We ran MACE-MPA-0 (machine-learned potential) on SnZnRhIr (F-43m, #216) and found that its volume is 15 Å³ per atom.

When TlLaCu2Cl6 (R-3) is calculated with DFT-PBEsol, the volume is 30 Å³ per atom.

We ran PET-MAD-S 1.6 (machine-learned potential) on Pb2K3Cl8 (P-1, #2) and found that its volume is 38 Å³ per atom.

When In3MgSr8Ba4 (I4mm, #107) is calculated with PET-OMat-S (machine-learned potential), the volume is 47 Å³ per atom.

When AlScGaIn3P6 (C2, #5) is calculated with DFT-r2SCAN, the volume is 24 Å³ per atom.

When CrRu2Pt3 (Amm2) is calculated with PET-OMat-S (machine-learned potential), the volume is 14 Å³ per atom.

We ran r²SCAN-L on Cu3Pt (Fmmm, #69) and found that its volume is 13 Å³ per atom.

When SnGa2Pt2Y2 (P1, #1) is calculated with PET-MAD-S 1.6 (machine-learned potential), the volume is 20 Å³ per atom.

We ran DFT-r2SCAN on NiBa2N2 (I4/mmm, #139) and found that its volume is 21 Å³ per atom.

We ran DFT-r2SCAN on Y2Se3 (R-3c, #167) and found that its volume is 29 Å³ per atom.

When LaPtGe3 (Fmm2) is calculated with DFT-r2SCAN, the volume is 20 Å³ per atom.

When KRb5Br6 (Cm) is calculated with r²SCAN+D4, the volume is 40 Å³ per atom.